Relaxed structures from a DFT study of the aqueous equilibrium [Co(C2H4NO2)(H2O)4]²⁺ + C2H4NO2⁻ ⇌ [Co(C2H4NO2)2(H2O)2]⁺ + 2 H2O; ligand, in any protonation state: glycinate

They can include metastable forms and fragments. Learned potentials proposed many of the starting structures.

A dissolved species (4 C, 1 Co, 12 H, 2 N and 6 O atoms, charge +1, singlet), relaxed in B3LYP-D4 in a continuum of water:
25
pbc="F F F"
Co -0.114 0.126 -0.513
N -0.135 -1.426 0.624
C -1.531 -1.697 1.034
C -2.49 -1.1 0.015
O -1.963 -0.228 -0.787
O -3.681 -1.413 -0.009
H 0.465 -1.328 1.449
H 0.241 -2.208 0.079
H -1.709 -2.775 1.149
H -1.723 -1.208 1.999
N 1.764 0.514 -0.189
C 1.91 1.214 1.108
C 0.557 1.715 1.588
O -0.473 1.244 0.946
O 0.453 2.486 2.539
H 2.334 -0.336 -0.215
H 2.086 1.107 -0.959
H 2.29 0.512 1.864
H 2.617 2.051 1.033
O -0.192 1.688 -1.724
O 0.303 -1.027 -2.051
H -0.788 1.541 -2.479
H -0.54 2.473 -1.267
H -0.513 -1.33 -2.488
H 0.829 -0.594 -2.747

A dissolved species (4 C, 1 Co, 12 H, 2 N and 6 O atoms, charge +1, singlet), relaxed in B3LYP-D4 in a continuum of water:
25
pbc="F F F"
Co -0.176 0.26 -0.301
N 1.609 1.004 -0.547
C 2.599 -0.043 -0.221
C 1.952 -1.417 -0.314
O 0.651 -1.419 -0.361
O 2.619 -2.449 -0.32
H 1.738 1.829 0.044
H 1.708 1.311 -1.519
H 2.943 0.089 0.815
H 3.475 0.006 -0.882
N -1.878 -0.607 0.089
C -1.863 -1.051 1.498
C -0.814 -0.273 2.278
O 0.04 0.393 1.554
O -0.769 -0.295 3.506
H -2.634 0.065 -0.074
H -2.033 -1.395 -0.545
H -1.584 -2.114 1.543
H -2.847 -0.935 1.971
O -0.413 0.191 -2.252
O -1.071 2.011 -0.303
H -1.301 0.437 -2.567
H -0.243 -0.703 -2.597
H -0.914 2.497 0.525
H -0.795 2.607 -1.021

A dissolved species (4 C, 1 Co, 12 H, 2 N and 6 O atoms, charge +1, singlet), relaxed in B3LYP-D4 in a continuum of water:
25
pbc="F F F"
Co 0.169 -0.015 -0.413
N -1.327 -1.182 -0.867
C -2.462 -0.84 0.015
C -2.293 0.573 0.55
O -1.106 1.087 0.403
O -3.213 1.173 1.103
H -1.578 -1.056 -1.851
H -1.051 -2.161 -0.752
H -2.471 -1.52 0.879
H -3.424 -0.934 -0.506
N 1.576 1.163 0.25
C 1.753 0.91 1.695
C 1.189 -0.455 2.059
O 0.433 -1.007 1.154
O 1.417 -0.982 3.145
H 2.445 0.986 -0.261
H 1.319 2.137 0.074
H 1.193 1.662 2.27
H 2.81 0.97 1.991
O 0.014 1.048 -2.059
O 1.425 -1.203 -1.351
H -0.085 0.542 -2.885
H -0.741 1.661 -2.028
H 2.114 -0.765 -1.881
H 1.894 -1.791 -0.732

A dissolved species (4 C, 1 Co, 12 H, 2 N and 6 O atoms, charge +1, singlet), relaxed in B3LYP-D4 in a continuum of water:
25
pbc="F F F"
Co 0.194 0.033 -0.391
N -1.284 -1.154 -0.853
C -2.415 -0.854 0.05
C -2.26 0.541 0.635
O -1.081 1.076 0.496
O -3.182 1.106 1.22
H -1.553 -1.012 -1.831
H -0.992 -2.131 -0.763
H -2.411 -1.565 0.889
H -3.381 -0.94 -0.467
N 1.598 1.212 0.269
C 1.827 0.915 1.698
C 1.301 -0.473 2.031
O 0.523 -1.005 1.132
O 1.576 -1.035 3.088
H 2.445 1.047 -0.281
H 1.332 2.19 0.131
H 1.271 1.635 2.315
H 2.891 0.987 1.962
O -0.039 1.151 -1.991
O 1.545 -1.015 -1.365
H -0.124 0.671 -2.834
H -0.83 1.715 -1.925
H 1.728 -1.866 -0.928
H 1.32 -1.23 -2.287

A dissolved species (4 C, 1 Co, 12 H, 2 N and 6 O atoms, charge +1, singlet), relaxed in B3LYP-D4 in a continuum of water:
25
pbc="F F F"
Co -0.264 -0.103 -0.516
N 0.141 1.497 0.472
C 1.552 1.885 0.243
C 2.092 1.179 -0.994
O 1.364 0.195 -1.429
O 3.159 1.509 -1.508
H -0.061 1.42 1.473
H -0.493 2.212 0.102
H 1.654 2.973 0.141
H 2.161 1.56 1.1
N 0.525 -1.238 0.822
C -0.434 -1.449 1.93
C -1.841 -1.085 1.477
O -1.906 -0.408 0.37
O -2.83 -1.387 2.142
H 1.421 -0.888 1.174
H 0.725 -2.122 0.344
H -0.175 -0.783 2.766
H -0.402 -2.486 2.292
O -1.189 1.028 -1.847
O -0.59 -1.719 -1.607
H -2.133 0.807 -1.931
H -0.813 0.941 -2.741
H -0.132 -1.693 -2.465
H -1.533 -1.845 -1.809

A dissolved species (4 C, 1 Co, 12 H, 2 N and 6 O atoms, charge +1, singlet), relaxed in B3LYP-D4 in a continuum of water:
25
pbc="F F F"
Co -0.423 -0.242 0.222
N -1.063 1.11 -1.02
C -0.311 1.017 -2.292
C 0.479 -0.281 -2.342
O 0.545 -0.94 -1.221
O 1.037 -0.659 -3.369
H -2.06 0.931 -1.175
H -0.994 2.05 -0.619
H -0.984 1.08 -3.159
H 0.409 1.846 -2.358
N 1.095 0.797 0.785
C 2.103 -0.109 1.381
C 1.428 -1.384 1.866
O 0.233 -1.582 1.402
O 2.003 -2.169 2.62
H 1.51 1.338 0.02
H 0.762 1.475 1.478
H 2.833 -0.392 0.609
H 2.64 0.382 2.203
O -1.465 0.507 1.711
O -1.967 -1.376 -0.266
H -1.734 -1.997 -0.979
H -1.4 -0.066 2.496
H -2.417 0.597 1.529
H -2.262 -1.932 0.477

A dissolved species (4 C, 1 Co, 12 H, 2 N and 6 O atoms, charge +1, singlet), relaxed in B3LYP-D4 in a continuum of water:
25
pbc="F F F"
Co 0.324 -0.345 -0.268
N 0.052 0.27 1.536
C 1.113 1.248 1.872
C 2.325 1.02 0.982
O 2.106 0.286 -0.065
O 3.416 1.529 1.238
H -0.873 0.687 1.68
H 0.105 -0.547 2.152
H 0.741 2.263 1.675
H 1.393 1.18 2.932
N -1.513 -0.94 -0.494
C -2.379 0.222 -0.794
C -1.529 1.421 -1.187
O -0.253 1.302 -0.949
O -2.024 2.437 -1.667
H -1.523 -1.608 -1.271
H -1.849 -1.446 0.33
H -3.097 -0.008 -1.593
H -2.947 0.5 0.106
O 0.899 -2.09 0.432
O 0.721 -0.97 -2.101
H 0.713 -2.84 -0.161
H 1.863 -2.1 0.572
H 1.659 -1.208 -2.205
H 0.558 -0.265 -2.753

A dissolved species (4 C, 1 Co, 14 H, 2 N and 7 O atoms, charge +1, quintet), relaxed in B3LYP-D4 in a continuum of water:
28
pbc="F F F"
Co -0.713 0.777 1.239
N -1.297 -1.247 1.032
C -0.12 -2.095 1.271
C 0.959 -1.356 2.062
O 0.847 -0.07 2.132
O 1.896 -1.987 2.563
H -2.027 -1.43 1.724
H -1.702 -1.422 0.11
H 0.33 -2.375 0.307
H -0.38 -3.025 1.798
N 0.93 -1.083 -2.66
C 1.76 0.107 -2.344
C 1.241 0.856 -1.124
O 0.168 0.41 -0.607
O 1.9 1.838 -0.73
H 0.907 -1.749 -1.875
H 1.301 -1.58 -3.482
H 1.757 0.775 -3.216
H 2.79 -0.226 -2.159
O 0.361 2.621 1.253
O -1.779 1.22 2.628
O -2.209 1.61 -0.106
H -0.045 -0.824 -2.865
H 1.038 2.502 0.526
H -0.2 3.361 0.969
H -2.576 1.759 2.491
H -2.023 1.325 -1.016
H -3.114 1.309 0.08

A dissolved species (4 C, 1 Co, 12 H, 2 N and 6 O atoms, charge +1, quintet), relaxed in B3LYP-D4 in a continuum of water:
25
pbc="F F F"
Co 0.143 0.83 0.669
N -1.983 -3.408 0.14
C -0.82 -2.864 -0.604
C -0.439 -1.488 -0.113
O -1.101 -0.925 0.803
O 0.548 -0.9 -0.634
H -2.812 -2.802 0.053
H -2.241 -4.339 -0.216
H 0.029 -3.549 -0.482
H -1.079 -2.812 -1.671
N 1.546 1.975 -0.37
C 0.835 2.97 -1.187
C -0.597 2.522 -1.474
O -1.037 1.534 -0.764
O -1.273 3.108 -2.324
H 2.086 1.331 -0.955
H 2.206 2.418 0.274
H 0.77 3.918 -0.631
H 1.352 3.172 -2.136
O -0.376 1.78 2.101
O 1.667 -0.15 1.821
H -1.782 -3.507 1.146
H -0.148 1.462 2.991
H 2.273 0.461 2.271
H 2.233 -0.736 1.291

A dissolved species (4 C, 1 Co, 12 H, 2 N and 6 O atoms, charge +1, quintet), relaxed in B3LYP-D4 in a continuum of water:
25
pbc="F F F"
Co 0.195 -0.234 0.347
N -1.911 -0.385 0.048
C -2.593 0.71 0.754
C -1.606 1.819 1.093
O -0.347 1.504 0.928
O -1.97 2.911 1.513
H -2.093 -0.342 -0.959
H -2.238 -1.299 0.371
H -2.999 0.342 1.709
H -3.426 1.127 0.172
N 0.705 0.421 -1.591
C 2.094 0.902 -1.57
C 2.864 0.268 -0.416
O 2.13 -0.294 0.505
O 4.088 0.325 -0.357
H 0.594 -0.365 -2.237
H 0.058 1.155 -1.891
H 2.616 0.703 -2.517
H 2.103 1.989 -1.4
O 0.022 -1.068 2.26
O 0.18 -2.262 -0.333
H 1.082 -2.622 -0.394
H -0.063 -2.036 2.289
H 0.735 -0.843 2.881
H -0.219 -2.425 -1.205

A dissolved species (4 C, 1 Co, 10 H, 2 N and 5 O atoms, charge +1, quintet), relaxed in B3LYP-D4 in a continuum of water:
22
pbc="F F F"
Co -0.664 -0.26 0.88
N 0.843 3.215 -2.015
C 0.165 1.93 -2.307
C -0.116 1.158 -1.045
O 0.207 1.594 0.087
O -0.697 0.025 -1.134
H 0.269 3.827 -1.417
H 1.744 3.073 -1.534
H -0.78 2.134 -2.829
H 0.807 1.33 -2.967
N -0.726 -2.337 0.732
C 0.195 -2.898 1.733
C 1.248 -1.869 2.134
O 0.991 -0.635 1.8
O 2.253 -2.2 2.758
H -1.68 -2.688 0.854
H -0.436 -2.583 -0.22
H 0.692 -3.81 1.374
H -0.367 -3.153 2.644
O -2.049 0.209 1.881
H 1.036 3.728 -2.887
H -2.937 0.21 1.479

A dissolved species with 12 outer waters (4 C, 1 Co, 36 H, 2 N and 18 O atoms, charge +1, singlet), relaxed in B3LYP-D4 in a continuum of water:
61
pbc="F F F"
Co -0.27 -0.494 0.078
N 1.676 -0.621 0.201
C 2.03 -1.882 0.879
C 0.843 -2.827 0.885
O -0.298 -2.31 0.596
O 0.972 -4.03 1.17
H 2.032 0.186 0.741
H 2.099 -0.589 -0.732
H 2.291 -1.681 1.929
H 2.893 -2.372 0.407
N -2.223 -0.451 0.192
C -2.618 -0.337 1.61
C -1.446 0.167 2.432
O -0.288 0.076 1.87
O -1.591 0.619 3.576
H -2.582 0.357 -0.338
H -2.617 -1.294 -0.231
H -2.891 -1.327 2.005
H -3.482 0.331 1.736
O -0.323 -1.005 -1.8
O -0.253 1.343 -0.512
H -0.644 -1.948 -1.956
H 0.558 -0.902 -2.26
H -0.139 2.032 0.205
H 0.406 1.571 -1.218
O 1.623 2.185 -2.266
H 2.025 2.768 -1.573
H 1.275 2.779 -2.949
O 2.73 1.543 1.897
H 2.737 2.281 1.253
H 2.037 1.79 2.542
O 0.594 2.368 3.656
H -0.142 1.729 3.809
H 0.646 2.917 4.452
O 2.07 -0.452 -2.802
H 2.032 0.533 -2.756
H 2.328 -0.677 -3.709
O -2.683 3.85 0.662
H -2.901 4.723 0.303
H -2.904 3.211 -0.058
O 2.373 3.579 -0.061
H 2.816 4.44 -0.046
H 1.481 3.719 0.339
O -1.812 0.92 -3.241
H -2.326 0.456 -3.918
H -1.325 0.213 -2.761
O -1.287 -3.399 -2.284
H -1.142 -4.111 -1.608
H -0.969 -3.77 -3.121
O -0.053 3.376 1.167
H -0.999 3.651 1.072
H 0.096 3.112 2.104
O -3.331 1.932 -1.207
H -4.267 1.88 -1.452
H -2.828 1.647 -2.011
O -0.967 -5.318 -0.354
H -0.603 -6.155 -0.679
H -0.284 -4.959 0.259
O 3.464 -5.155 1.642
H 2.59 -4.741 1.455
H 3.77 -5.477 0.782
